Simulation summary

Compound; Symmetry; Case; Functional; Result
tetragonal Mn2DyGeSi; I4mm; -; PBEsol+DMFT; "maximum long-time d-shell magnetic moment in the paramagnetic phase 1.963 μ_B; largest instantaneous d-shell moment m_inst 2.631 μ_B"
hexagonal PdPt; P-6m2; -; PBEsol+DMFT; "maximum long-time d-shell magnetic moment in the paramagnetic phase 0.108 μ_B; largest instantaneous d-shell moment m_inst 0.749 μ_B; mass enhancement m*/m 1.103"
tetragonal ZrTi4N4; I4/m; under biaxial strain of -4.5% in the (001) plane; PBEsol+DMFT; "maximum long-time d-shell magnetic moment in the paramagnetic phase 0.105 μ_B; largest instantaneous d-shell moment m_inst 1.465 μ_B; mass enhancement m*/m 1.140"
Sr2CuI6; C2/m; -; PBEsol+DMFT; "maximum long-time d-shell magnetic moment in the paramagnetic phase 0.010 μ_B; largest instantaneous d-shell moment m_inst 0.128 μ_B; mass enhancement m*/m 1.000"
MgZnHfTiN4; P2/m; +1.2% biaxial strain in the (001) plane; PBEsol+DMFT; "maximum long-time d-shell magnetic moment in the paramagnetic phase 0.000 μ_B; largest instantaneous d-shell moment m_inst 1.300 μ_B"
tetragonal Ir3Fe; P4/mmm; -; PBEsol+DMFT; "maximum long-time d-shell magnetic moment in the paramagnetic phase 0.786 μ_B; largest instantaneous d-shell moment m_inst 2.036 μ_B; mass enhancement m*/m 1.399"
cubic InPdRuMg; F-43m; -; PBEsol+DMFT; "maximum long-time d-shell magnetic moment in the paramagnetic phase 0.158 μ_B; largest instantaneous d-shell moment m_inst 1.402 μ_B; mass enhancement m*/m 1.256"
half-Heusler CoZrSb; F-43m; -; PBEsol+DMFT; "maximum long-time d-shell magnetic moment in the paramagnetic phase 0.045 μ_B; largest instantaneous d-shell moment m_inst 1.353 μ_B"